Calculated properties

H/Si(111) at a coverage of one H on every top-layer Si atom, etch step (*Si)3Si• + CF3I(g) → (*Si)3SiI + CF3(g) (the dangling bond taking I from CF3I), 1.15 nm² supercell by transition-state theory on rev-vdW-DF2//r²SCAN+rVV10 (remark: r2SCAN+rVV10 missed its lab check on barriers; a barrierless path may exist; semilocal DFT tends to lower or remove radicals' barriers) => log10 of the rate of crossing the barrier in s⁻¹ (from the gas at 1 Torr, per free site, 25 °C) 3.2, log10 of the rate of crossing the barrier in s⁻¹ (from the gas at 1 Torr, per free site, 250 °C) 2.6, log10 of the rate of crossing the barrier in s⁻¹ (from the gas at 1 Torr, per free site, 600 °C) 2.4, log10 of the rate constant of crossing the barrier in s⁻¹ (from the adsorbed state, 25 °C) 9.5, log10 of the rate constant of crossing the barrier in s⁻¹ (from the adsorbed state, 250 °C) 10.9, log10 of the rate constant of crossing the barrier in s⁻¹ (from the adsorbed state, 600 °C) 11.6
hydroxylated (0001) surface of α-quartz SiO2 with 9.7 geminal Si-OH groups per nm², etch step (*O)SiF3 + H2(g) → *OH + SiHF3(g) (H2 breaking the last Si-O back bond; once the site has reacted with 1 HF), 1.44 nm² supercell by transition-state theory on RPBE//r²SCAN+rVV10 (remark: r2SCAN+rVV10 missed its lab check on barriers) => log10 of the rate of crossing the barrier in s⁻¹ (from the gas at 1 Torr, per free site, 25 °C) -37.6, log10 of the rate of crossing the barrier in s⁻¹ (from the gas at 1 Torr, per free site, 250 °C) -20.2, log10 of the rate of crossing the barrier in s⁻¹ (from the gas at 1 Torr, per free site, 600 °C) -11.0
Si0.5Ge0.5(100)-(2×1):F (one F per dimer atom), etch step (*Si)2SiF2 + HF(g) → (*Si)SiF3 + *SiH (HF breaking the Si-Si back bond; once the site has reacted with 1 F2), Si site with initial bond lengths Si–F 1.59 and 1.59 Å, Si–Si 2.33 and 2.34 Å, cleavage of the 2.34 Å bond, 1.22 nm² surface cell by transition-state theory on RPBE//r²SCAN+rVV10 (remark: r2SCAN+rVV10 missed its lab check on barriers; one random arrangement of the alloy) => log10 of the rate of crossing the barrier in s⁻¹ (from the gas at 1 Torr, per free site, 25 °C) -21.6, log10 of the rate of crossing the barrier in s⁻¹ (from the gas at 1 Torr, per free site, 250 °C) -11.3, log10 of the rate of crossing the barrier in s⁻¹ (from the gas at 1 Torr, per free site, 600 °C) -5.8